| Compound | Space group | Case | Method | Remark | Result |
|---|---|---|---|---|---|
| CaNiSnN2 | P21/c | - | the learned potential PET-OMATPES, at its own relaxed structure and not DFT's | - | V0 (MLIP-relaxed structure) 14.41 Å3/atom; MLIP formation energy (MLIP-relaxed structures) -0.219 eV/atom; machine-learned force field energy above the hull of competing phases at MLFF-optimised geometries 281 meV per atom |
| (11-23)-oriented intermetallic Ta2Co3Ni surface | R-3m | - | DFT (r2SCAN) | - | work function 4.52 eV |
| Fe4Al3Ge (iron aluminum germanide) | I4/mmm | - | DFT (r2SCAN) | - | site magnetic moment (max.) 2.27 μB; spontaneous magnetization 0.00 T; magnitude of the spin polarisation P at the Fermi energy 0.00 %; energy of the lowest non-ferromagnetic order relative to the ferromagnetic state -102 meV per magnetic atom |
| Ti3VO8 (titanium vanadium oxide) | C222 | - | DFT (HSE06) | - | HSE06 starting-point band gap for G0W0 2.59 eV |
| K2ScAlV8Si15O46 | P1 | - | r²SCAN+U+rVV10 | the magnetic order is undecided | magnetic moment per atom 0.05 Bohr magnetons per atom |
| SiTe3 | P2_1/c | - | r²SCAN+rVV10 | - | heat of formation -0.02 eV/atom |
| SnVO3F | Pmn2_1 | - | r²SCAN+rVV10 | - | heat of formation -2.46 eV/atom |
| (0001)-oriented intermetallic MnIr3 surface | R-3m | - | DFT (r2SCAN) | - | surface energy σ 2.21 J/m2 |
| CaV2TcO8 (calcium vanadium technetium oxide) | C2/m | start: r²SCAN | G0W0@r²SCAN | - | Eg (G0W0/r2SCAN) 2.69 eV; spin-conserving Eg^dir (G0W0/r²SCAN) 2.72 eV; spin splitting of the conduction band edge (r2SCAN+G0W0) 0.00 eV; valence band edge spin splitting (G0W0 on r2SCAN) 0.00 eV |
| intermetallic NbCrPt5 | Pm | - | DFT (r2SCAN) | - | volume 15.3 Å3/atom |
| La5YGe4 (lanthanum yttrium germanide) | P312 | - | DFT (r2SCAN) | - | volume 29.5 Å3/atom |
| Fe2VO5 | C2/c | - | r²SCAN+U | - | maximal altermagnetic spin-splitting energy 0.45 eV; avg. altermagnetic splitting ΔE_avg 0.162 eV; energy gain of the most stable altermagnetic configuration over the lowest non-altermagnetic one 19.5 meV per magnetic atom |
| Ba2ZrMoO6 (barium zirconium molybdenum oxide) | P4/mmm | - | hybrid DFT (HSE06) | - | heat of formation -2.91 eV/atom |
| KVSi2O6 | Pnma | - | r²SCAN+U+rVV10 | - | volumetric mass density 2.83 g/cm^3; energy above the convex hull of competing phases 91 meV per atom |
| NbOF | P2_1/c | - | DFT (r2SCAN) | - | volume 12.9 Å3/atom |
| intermetallic Co2Pd3 | R-3m | - | DFT (r2SCAN) | - | volumetric mass density 10.76 g/cm^3; energy above the convex hull of competing phases 74 meV per atom; cohesive energy Ec 4.30 eV/atom; N(EF) 0.97 per eV per atom |
| Fe2CoAl5 | P4/mmm | - | DFT (r2SCAN) | the magnetic order is undecided | site magnetic moment (max.) 0.87 μB; spontaneous magnetization 0.08 T; magnitude of the spin polarisation P at the Fermi energy 14 %; energy of the lowest non-ferromagnetic order relative to the ferromagnetic state 0.0 meV per magnetic atom |
| MgGaAt5 | P-1 | - | r²SCAN+rVV10 | - | theoretical smallest valence-to-conduction band separation at the same k-point 1.72 eV |
| Ca2TbCr3Te4 | P4mm | - | DFT (r2SCAN) | - | volume 26.7 Å3/atom |
| Al4Si4C7 | R-3m | - | diffusion Monte Carlo on cohesion (with LDA's fixed nodes) | - | E_coh (DMC) 5.99 eV/atom |
| SrTaSO7 | C2/m | - | DFT (r2SCAN) | - | magnetic moment per atom 0.00 Bohr magnetons per atom |
| full-Heusler Ba2AuSb | - | - | r²SCAN+rVV10, harmonic | - | r2SCAN frequency of the lowest optical mode at Γ (negative values denote imaginary frequencies) 43 cm⁻¹; r2SCAN maximum zone-center phonon frequency without the nonanalytic correction 103 cm⁻¹; DFT (r2SCAN) frequency of the lowest-lying period-doubling lattice mode (imaginary taken as negative) 33 cm⁻¹; wavenumber of the largest imaginary mode at the r²SCAN level (written as negative, 0 if absent) 0 cm⁻¹; maximum phonon frequency (r2SCAN) 130 cm⁻¹; average phonon frequency ⟨ω⟩ calculated with r2SCAN 69 cm⁻¹ |
| intermetallic Co2CuGa4 | P4/mmm | - | DFT (r2SCAN) | - | energy gain of the most stable altermagnetic configuration over the lowest non-altermagnetic one -25.5 meV per magnetic atom |
| FeHfZrS5 (iron hafnium zirconium sulfide) | C2/m | - | r²SCAN+rVV10 | - | volumetric mass density 4.93 g/cm^3; energy above the convex hull of competing phases 28 meV per atom; cohesive energy Ec 5.58 eV/atom |
| CrRuAl3 | P4mm | - | DFT (r2SCAN) | - | volumetric mass density 5.59 g/cm^3; cohesive energy Ec 4.53 eV/atom; N(EF) 0.27 per eV per atom |
| intermetallic HfTiCrMn3 | P6_3mc | - | PBEsol+DMFT at 600 K with a fixed double counting, paramagnetic | - | paramagnetic DMFT band gap 0.0 eV; DMFT quasiparticle mass enhancement m*/mb 1.84; DMFT electronic specific heat coefficient per formula unit 42.3 mJ/(mol K²); largest equal-time local moment ⟨m_z²⟩^(1/2) from dynamical mean-field theory (DMFT) 2.30 μB; largest long-lived local moment along one axis in paramagnetic DMFT 0.95 μB |
| In2Ga11N8 | R3m | no spin | DFT (r2SCAN) | - | heat of formation -0.45 eV/atom |
| TaNbGe2As6 | C2/m | - | r²SCAN+rVV10 | - | theoretical band-gap energy 0.00 eV |
| Sr2RuIO6 | P-1 | - | DFT (r2SCAN) | - | volumetric mass density 5.42 g/cm^3; energy above the convex hull of competing phases 50 meV per atom; cohesive energy Ec 4.65 eV/atom; N(EF) 0.07 per eV per atom |
| TiGe5 | P21/m | - | DFT (r2SCAN) | - | volume 20.3 Å3/atom |
| FeAlSi (iron aluminum silicide) | P4/nmm | double counting: fixed, bands: r2scan, kelvin: 600 | r²SCAN+DMFT at 600 K with a fixed double counting | - | magnetic-ion character at the poorer band edge in DMFT, set to 0 if gapless or if a wide band determines the gap 0.00 % |
| NiZrWN4 | P2/c | - | DFT (r2SCAN) | - | volumetric mass density 7.60 g/cm^3; cohesive energy Ec 6.04 eV/atom |